Calculated properties

SevenNet-0 (machine-learned potential) predicts that CrV₂B₆ in #191 has an E_f of -0.64 eV/atom.
r²SCAN gives Zn₂Pt₂La in #139 an E_f of -0.90 eV/atom.
r²SCAN gives Sr2Ni2Pd4Sn in C2 an E_f of -0.37 eV/atom.
SevenNet-l3i5 (machine-learned potential) predicts that RuNb₂Te₄ in #12 has an E_f of -0.41 eV/atom.
r²SCAN gives AgSc₅S₈ in #216 an E_f of -1.96 eV/atom.
r²SCAN+rVV10 gives Cd2HgTe3 in Pmn21 an E_f of -0.39 eV/atom.
PET-MAD-S 1.6 (machine-learned potential) predicts that Ir₂V₄NbZr in #6 has an E_f of -0.42 eV/atom.
WC gives Ga₂Al₃Zn₃ in #166 an E_f of 0.04 eV/atom.
PBEsol predicts that V₂ZnMgO₆ in #38 has an E_f of -2.32 eV/atom.
PET-MAD-S 1.6 (machine-learned potential) gives SnSi₇C₈ in #25 an E_f of -0.15 eV/atom.
PET-OMat-S (machine-learned potential) predicts that tolovkite (IrSbS) has an E_f of -0.48 eV/atom.
r²SCAN+D3(BJ) predicts that AuLaS₂ in #12 has an E_f of -1.58 eV/atom.